wurtzite GaN (P63mc), Ge on Ga's site next to Mn on Ga's site, charge 0, spin 5/2, about C1 symmetry, nucleus: Ga with 4 N at 1.91 to 1.96 Å, 3.18 Å from the atom with the most spin, the higher in isotropic coupling's size of 2 such
functional: r2SCAN on HSE06 geometries
⁶⁹Ga quadrupole coupling constant: -8.89 MHz
N↑ − N↓ in the atom's Voronoi cell: 0.008 electrons

beta-gallium oxide, C substituting for O (CO), charge -1, spin 1/2, on the O site with 3 Ga at a mean 1.87 Å, about Cs symmetry, nucleus: Ga with 4 O at 1.84 to 1.85 Å, 3.36 Å from the atom with the most spin, mean of 2 alike
functional: DD-PBE0 on HSE06 geometries
remark: the sign means little, as η is near 1
⁶⁹Ga quadrupole coupling constant: -12.2 MHz